Computed values

r2SCAN+SOC predicts that the (110) surface plane of Zn4RhZr5 [P4/mmm] (t_film = 9.4 Å) (remark: doubtful: it includes the strain energy of another functional's geometry) has a surface energy of 1.78 J/m².
r2SCAN gives the (100) surface of Ti2NbAl3 [Cmmm] (9.9 Å film) a surface energy of 1.85 J/m².